Simulation summary

Compound & Symmetry & Case & Theory & Remark & Result \\
\hline
IGZO & P2/m, no. 10 & Ga_i, Ga and Zn ordered in rows, charge +3, atom: Ga with 5 O at 1.86 to 2.05 Å and 1 Zn at 2.61 Å, part of the defect & DFT (r2SCAN) & metastable, as the same atoms form a lower defect & QTAIM atomic charge of Ga in the ground state 1.92 e; Bader charge difference Δq of Ga (defective minus pristine crystal) -0.01 e \\
amorphous SiO2 with 4.1 OH per nm² & - & reaction O-H* + MoO2Cl2 → O-MoO2Cl* + HCl at a full inhibitor layer of pyridine (bound by pyridine → pyridine*; 2.1 per nm²), less one molecule per cell,, 1.45 nm² cell & HSE06-D3(BJ)//r²SCAN+rVV10 & not checked against measurements; one patch of a glass that a learned potential made; the slab has a lower form & transition-state energy referenced to the reactants at infinite separation -0.27 eV; E_a from the adsorbed state 0.89 eV; adsorbed-product state energy with respect to the isolated reactants -0.43 eV; energy of the separated products relative to the separated reactants -0.14 eV \\